DFT results

Task: estimate the r2SCAN+rVV10 with HSE06 band edges result for a P63/mmc Sm (0001)/Fm-3m BaS (100) stack (remark: this method failed a lab check: a barrier's change between two metals on one substrate; 4f levels left out).
Answer: φBn 0.195 eV and φBp 2.87 eV

Q: What does r2SCAN+rVV10 with HSE06 band edges give for the Pm-3m BaSnO3 (110)/P2/c MgWO4 (110) interface?
A: The valence-band edge of BaSnO3 above that of MgWO4 is 0.407 eV and the conduction-band edge of BaSnO3 above that of MgWO4 is -1.82 eV.

Task: estimate the r2SCAN+rVV10 with HSE06 band edges result for P63/mmc BN(0001) on Fm-3m Mg2Sn(111).
Answer: valence-band edge of BN above that of Mg2Sn -3.95 eV and conduction-band edge of BN above that of Mg2Sn 1.53 eV

Q: What does r2SCAN+rVV10 give for a Fm-3m BaSe (100)/P4/ncc Sr3SiO5 (101) stack?
A: The work of interfacial separation is 0.907 J m⁻², the shortest nearest-neighbor distance across the interface is 2.38 Å and the dipole potential step across the interface is -0.0301 eV.